Computed values

Formula	System	Functional	Shortest bond length Ru-C [Å]	Longest bond length Ru-C [Å]	Height above the adsorbate-free surface's top heavy atom [Å]
hydroxylated (-111) face of monoclinic-phase ZrO2 bearing 4.5 bridging OH groups per square nanometer	Ru atom (bonded to 10 C) of intact adsorbed Ru(EtCp)2, adsorbate coverage of 0.75 per nm²	r2SCAN+rVV10	2.16	2.19	3.3